We ran HSE06+D3(BJ)//r2SCAN+rVV10 on one Fe adatom on Cl/Si(100)-(2×1) with Cl–Si–Si–Cl dimers (remark: the same calculation in r2SCAN+rVV10 missed its lab check on metal adatoms; the adatom is metastable, as it's lower once it enters or rearranges the surface; it lies within the top layers, so is no ordinary adatom) and found that its energy change on adsorbing an isolated atom on the surface (negative if bound) is -1.542 eV. We ran r2SCAN+rVV10 on a single C atom adsorbed on monolayer 1T-SnS₂ (remark: not checked against measurements; the adatom is metastable, as it's lower once it enters or rearranges the surface; may depend on the cell and k-mesh) and found that its energy change on adsorbing an isolated atom on the surface (negative if bound) is -3.733 eV. When a single O adatom on monolayer MoSe2 is calculated with rev-vdW-DF2 (remark: not checked against measurements), the energy change on adsorbing an isolated atom on the surface (negative if bound) is -3.125 eV. We ran r2SCAN+rVV10 on a single Ag atom adsorbed on the Mo(110) surface at a biaxial tensile strain of 3% (remark: this method missed its lab check on metal adatoms) and found that its energy change on adsorbing an isolated atom on the surface (negative if bound) is -3.066 eV. We ran RPBE on a single Co atom adsorbed on the Cu(110) surface at a biaxial tensile strain of 1.5% (remark: the same calculation in r2SCAN+rVV10 missed its lab check on metal adatoms; the adatom is metastable, as it's lower once it enters or rearranges the surface) and found that its energy change on adsorbing an isolated atom on the surface (negative if bound) is -2.993 eV. We ran r2SCAN+rVV10 on a single Pt adatom on Ge(100)-(2×1), with one H on each dimer atom (remark: this method missed its lab check on metal adatoms; a lower site may have been missed; the adatom is metastable, as it's lower once it enters or rearranges the surface; it has partly or wholly broken a bond of the surface) and found that its energy change on adsorbing an isolated atom on the surface (negative if bound) is -4.651 eV. We ran RPBE on an isolated In adatom on NH-terminated TiN(111) (1 ML NH on the sites of the next N layer) (remark: the same calculation in r2SCAN+rVV10 missed its lab check on metal adatoms; an idealized termination) and found that its energy change on adsorbing an isolated atom on the surface (negative if bound) is -1.171 eV. We ran rev-vdW-DF2 on a single Pd atom adsorbed on Ru(0001) with a monolayer of H in the fcc hollow sites (remark: the same calculation in r2SCAN+rVV10 missed its lab check on metal adatoms) and found that its energy change on adsorbing an isolated atom on the surface (negative if bound) is -3.090 eV. We ran PBEsol on an individual Pb atom on the (100) surface of Al (remark: the same calculation in r2SCAN+rVV10 missed its lab check on metal adatoms) and found that its energy change on adsorbing an isolated atom on the surface (negative if bound) is -3.776 eV. We ran r2SCAN+rVV10 on an individual Sn atom on the (100) surface of Au (remark: this method missed its lab check on metal adatoms) and found that its energy change on adsorbing an isolated atom on the surface (negative if bound) is -4.368 eV. When a single rhenium adatom on the clean tantalum-terminated (0001) surface of θ-TaN is calculated with RPBE (remark: the same calculation in r2SCAN+rVV10 missed its lab check on metal adatoms), the energy change on adsorbing an isolated atom on the surface (negative if bound) is -6.248 eV. When Ir adatom on graphene, biaxial tensile strain ε = 1.5%, single-adatom limit is calculated with rev-vdW-DF2 (remark: the same calculation in r2SCAN+rVV10 missed its lab check on metal adatoms), the energy change on adsorbing an isolated atom on the surface (negative if bound) is -1.635 eV.